Calculated properties

La2SiO4(CN2) (#14); r²SCAN shifted to the HSE06 gap; photon energy at which the direct absorption coefficient reaches 1 μm⁻¹ 5.70 eV; theoretical absorption onset relative to the band gap 0.18 eV; photon energy at which the direct absorption coefficient reaches 10 μm⁻¹ 5.82 eV; direct absorption coefficient at 589 nm 0.00 per μm; ideal PCE at 0.5 μm absorber thickness (direct transitions only) 0.0 %
BaFe(PO4)F2 (#14); r²SCAN+U; closest P–O contact distance 1.52 angstrom; closest Fe–F contact distance 1.93 angstrom; closest Fe–O contact distance 1.95 angstrom; closest Ba–F contact distance 2.67 angstrom
C16H15NO8 (#2); hybrid DFT (HSE06); theoretical electronic band gap 3.14 eV
Cu2FeAsO6 (P1); hybrid DFT (HSE06); theoretical minimum direct energy gap 2.84 eV